{"formula": "InGaPAs", "sg": "Cm", "case": "(010) surface, 4.1 Å film", "xc": "PBE", "mean distance to the nearest neighbour [Å]": 2.400, "distance between the film's outermost nuclei [Å]": 3.315, "shortest distance between two atoms [Å]": 2.316}
{"formula": "FeW2B2(100) slab", "sg": "#71", "case": "11.1 Å thick film", "xc": "PBE", "remark": "doubtful", "mean distance to the nearest neighbour [Å]": 2.070, "distance between the film's outermost nuclei [Å]": 9.536, "shortest distance between two atoms [Å]": 1.750}
{"formula": "InScYN3(010) slab", "sg": "#44", "case": "4.7 Å thick film", "xc": "PBE", "mean distance to the nearest neighbour [Å]": 2.259, "distance between the film's outermost nuclei [Å]": 2.610, "shortest distance between two atoms [Å]": 2.158}
{"formula": "Pb3SnSe2Te2(100) slab", "sg": "#12", "case": "21.6 Å thick film", "xc": "PBEsol", "mean distance to the nearest neighbour [Å]": 3.001, "distance between the film's outermost nuclei [Å]": 20.60, "shortest distance between two atoms [Å]": 2.862}
{"formula": "chalcopyrite ZnSnAs2", "sg": "I-42d", "case": "(110) surface, 10.3 Å film", "xc": "r2SCAN", "mean distance to the nearest neighbour [Å]": 2.491, "distance between the film's outermost nuclei [Å]": 8.890, "shortest distance between two atoms [Å]": 2.415}
{"formula": "ordered NiAs0.5Sb0.5(11-20) slab", "sg": "#187", "case": "9.4 Å thick film", "xc": "PBEsol", "mean distance to the nearest neighbour [Å]": 2.394, "distance between the film's outermost nuclei [Å]": 7.828, "shortest distance between two atoms [Å]": 2.304}
{"formula": "PbAl(100) slab", "sg": "#12", "case": "15.8 Å thick film", "xc": "PBEsol", "mean distance to the nearest neighbour [Å]": 2.967, "distance between the film's outermost nuclei [Å]": 13.57, "shortest distance between two atoms [Å]": 2.777}
{"formula": "RuIr", "sg": "P4/mmm", "case": "(110) surface, 9.6 Å film", "xc": "PBE", "mean distance to the nearest neighbour [Å]": 2.649, "distance between the film's outermost nuclei [Å]": 7.534, "shortest distance between two atoms [Å]": 2.625}
{"formula": "SnHfS2Te2", "sg": "#6", "case": "2D form, 2-layer-thick film", "xc": "PBE+D3(BJ)", "mean distance to the nearest neighbour [Å]": 2.657, "height between the outermost atoms [Å]": 9.711, "mean spacing of the layers [Å]": 6.406}
{"formula": "GaBiS3", "case": "2D form", "xc": "PBEsol", "mean distance to the nearest neighbour [Å]": 2.453, "height between the outermost atoms [Å]": 6.610, "lattice constant a [Å]": 3.622, "lattice constant b [Å]": 6.625}
{"formula": "SbVTeSe3", "case": "2D form", "xc": "PBEsol", "mean distance to the nearest neighbour [Å]": 2.558, "height between the outermost atoms [Å]": 3.409, "lattice constant a [Å]": 3.497, "lattice constant b [Å]": 6.864, "mean distance from Se to its 3 nearest neighbours [Å]": 2.599, "mean distance from Te to its 3 nearest neighbours [Å]": 2.909}
{"formula": "orthorhombic Cu2GeSe3(010) slab", "sg": "#44", "case": "11.9 Å thick film", "xc": "PBE", "mean distance to the nearest neighbour [Å]": 2.374, "distance between the film's outermost nuclei [Å]": 10.06, "shortest distance between two atoms [Å]": 2.351}
{"formula": "Si2N2O(110) slab", "sg": "#36", "case": "18.8 Å thick film", "xc": "PBEsol", "mean distance to the nearest neighbour [Å]": 1.662, "distance between the film's outermost nuclei [Å]": 17.20, "shortest distance between two atoms [Å]": 1.606}
{"formula": "Nb2ScYSe12", "case": "2D form", "xc": "PBEsol", "mean distance to the nearest neighbour [Å]": 2.563, "height between the outermost atoms [Å]": 6.641, "lattice constant a [Å]": 7.097, "lattice constant b [Å]": 10.48, "mean distance from Y to its 8 nearest neighbours [Å]": 2.856, "mean distance from Sc to its 8 nearest neighbours [Å]": 2.763}
{"formula": "Hg3CdZn2Te6(010) slab", "sg": "#8", "case": "20.1 Å thick film", "xc": "r2SCAN", "mean distance to the nearest neighbour [Å]": 2.708, "distance between the film's outermost nuclei [Å]": 18.71, "shortest distance between two atoms [Å]": 2.580}
{"formula": "geversite (PtSb2)", "case": "(001) facet, 13.1 Å thick film", "xc": "PBE", "mean distance to the nearest neighbour [Å]": 2.664, "distance between the film's outermost nuclei [Å]": 11.23, "shortest distance between two atoms [Å]": 2.647}
{"formula": "ordered GaSe0.5S0.5", "sg": "#186", "case": "2D form, 1 ML", "xc": "r2SCAN+D3(BJ)", "mean distance to the nearest neighbour [Å]": 2.393, "height between the outermost atoms [Å]": 4.669, "lattice constant a [Å]": 3.664}
{"formula": "CdP2SnS6", "sg": "R-3", "case": "sheet, 3 layers", "xc": "rev-vdW-DF2", "mean distance to the nearest neighbour [Å]": 2.200, "height between the outermost atoms [Å]": 16.35, "mean spacing of the layers [Å]": 6.455}
{"formula": "Ti2VC3", "sg": "Immm", "case": "(001) surface, 4.5 Å film", "xc": "PBEsol", "mean distance to the nearest neighbour [Å]": 2.068, "distance between the film's outermost nuclei [Å]": 2.934, "shortest distance between two atoms [Å]": 2.041}
{"formula": "TiWHf2C4(010) slab", "sg": "#12", "case": "6.4 Å thick film", "xc": "PBE", "mean distance to the nearest neighbour [Å]": 2.078, "distance between the film's outermost nuclei [Å]": 4.767, "shortest distance between two atoms [Å]": 1.993}
{"formula": "Fe3Co", "sg": "Pmma", "case": "(100) surface, 4.0 Å film", "xc": "PBEsol", "mean distance to the nearest neighbour [Å]": 2.367, "distance between the film's outermost nuclei [Å]": 2.030, "shortest distance between two atoms [Å]": 2.344}
{"formula": "PtK2Si2(11-20) slab", "sg": "#164", "case": "11.5 Å thick film", "xc": "r2SCAN", "mean distance to the nearest neighbour [Å]": 2.625, "distance between the film's outermost nuclei [Å]": 8.328, "shortest distance between two atoms [Å]": 2.124}
{"formula": "TiVO4", "sg": "P-421m", "case": "(100) surface, 6.8 Å film", "xc": "PBEsol", "mean distance to the nearest neighbour [Å]": 1.822, "distance between the film's outermost nuclei [Å]": 6.459, "shortest distance between two atoms [Å]": 1.743}
{"formula": "CsBrF6(11-20) slab", "sg": "#148", "case": "8.0 Å thick film", "xc": "PBEsol", "mean distance to the nearest neighbour [Å]": 2.028, "distance between the film's outermost nuclei [Å]": 7.019, "shortest distance between two atoms [Å]": 1.852}
{"formula": "B20 CoSi(001) slab", "sg": "#198", "case": "8.8 Å thick film", "xc": "PBEsol", "mean distance to the nearest neighbour [Å]": 2.286, "distance between the film's outermost nuclei [Å]": 7.278, "shortest distance between two atoms [Å]": 2.263}
{"formula": "Si2CGe(11-20) slab", "sg": "#156", "case": "5.1 Å thick film", "xc": "PBEsol", "mean distance to the nearest neighbour [Å]": 1.988, "distance between the film's outermost nuclei [Å]": 4.577, "shortest distance between two atoms [Å]": 1.792}
{"formula": "Mo3Ge2Si4", "sg": "C2/m", "case": "(001) surface, 18.6 Å film", "xc": "PBE", "mean distance to the nearest neighbour [Å]": 2.590, "distance between the film's outermost nuclei [Å]": 16.82, "shortest distance between two atoms [Å]": 2.509}
{"formula": "CuCo(100) slab", "sg": "#12", "case": "12.1 Å thick film", "xc": "PBEsol", "mean distance to the nearest neighbour [Å]": 2.397, "distance between the film's outermost nuclei [Å]": 10.24, "shortest distance between two atoms [Å]": 2.343}
{"formula": "wurtzite ZnSe(10-10) slab", "sg": "#186", "case": "7.0 Å thick film", "xc": "PBE", "mean distance to the nearest neighbour [Å]": 2.403, "distance between the film's outermost nuclei [Å]": 5.109, "shortest distance between two atoms [Å]": 2.359}
{"formula": "Mg3F2Br4(100) slab", "sg": "#139", "case": "3.9 Å thick film", "xc": "PBEsol", "mean distance to the nearest neighbour [Å]": 2.237, "distance between the film's outermost nuclei [Å]": 3.545, "shortest distance between two atoms [Å]": 1.770}
{"formula": "In3PAs2(11-20) slab", "sg": "#156", "case": "8.6 Å thick film", "xc": "PBE", "mean distance to the nearest neighbour [Å]": 2.604, "distance between the film's outermost nuclei [Å]": 7.149, "shortest distance between two atoms [Å]": 2.543}
{"formula": "Ti4O5(100) slab", "sg": "#87", "case": "13.3 Å thick film", "xc": "PBE", "mean distance to the nearest neighbour [Å]": 2.013, "distance between the film's outermost nuclei [Å]": 12.51, "shortest distance between two atoms [Å]": 1.913}